According to r2SCAN with HSE06 band edges, a missing zinc atom in ordered Mg$_{0.25}$Zn$_{0.75}$O [No. 31] (Wyckoff site 2a, (x, y, z) = (0, 0.83, 0.5), atomic chemical potentials minimizing the defect formation energy) has a formation energy (E$_{F}$ = E$_{g}$/2) of 3.89 eV.

At the r2SCAN level, the ZrNi$_{4}$Ag (110) surface [No. 216] (terminated by 2 Ni over ZrNi$_{2}$Ag) shows a WF of 4.18 eV.

At the r2SCAN+rVV10 with HSE06 band edges level, chromium at the calcium position in Sr$_{2}$CaP$_{2}$ [No. 72] (under the most favorable growth conditions for the defect) shows an E$_{form}$ at the VBM (q = +4) of 0.56 eV, an E$_{form}$ at the VBM (q = +3) of -0.04 eV, an E$_{form}$ at the VBM (q = +2) of -0.36 eV, an E$_{form}$ at the VBM (q = +1) of -0.04 eV, an E$_{form}$ at the VBM (q = 0) of 0.68 eV and an E$_{form}$ at the VBM (q = -1) of 1.83 eV.

According to r2SCAN+rVV10 with HSE06 band edges, Nb on Ti's site in Ba4TiSb4 [P42/nmc] (in the growth that favours it most) has a formation energy (E$_{F}$ = E$_{g}$/2) of 0.83 eV.

According to r2SCAN, a randomly mixed alloy of CaSr$_{3}$IrO$_{6}$ [No. 167] has a mean absolute spin magnetic moment within Ir atomic spheres of 0.46 μB and a mean absolute spin magnetic moment within O atomic spheres of 0.05 μB.

According to r2SCAN with HSE06 band edges, zinc on the cadmium site in CdZn$_{2}$S$_{3}$ [No. 9] (under the most favorable growth conditions for the defect) has an E$_{form}$ at the VBM (q = +2) of 0.79 eV and an E$_{form}$ at the VBM (q = 0) of 0.03 eV.

At the r2SCAN+rVV10 level, PtGe$_{2}$Te$_{2}$S$_{2}$ [No. 12] shows a layer exfoliation energy of 22.0 meV/Å², an E$_{exfoliation}$ of 67 meV per atom and an IE (monolayer) of 6.08 eV.

According to PBE0, nitrogen at the oxygen position paired with yttrium at the hafnium position in hafnon (hafnium(IV) silicate) (remark: N_O–Y_Hf(+4) may not be converged; the host may rearrange around N_O–Y_Hf(+4); N_O(+5) may not be converged; the host may rearrange around N_O(+5)) has a binding energy of the complex for ($\mathrm{N_{O}}$-$\mathrm{Y_{Hf}}$)$^{••••}$ formed from $\mathrm{N_{O}}^{•••••}$ + $\mathrm{Y_{Hf}}$′ (positive if bound) of 1.72 eV.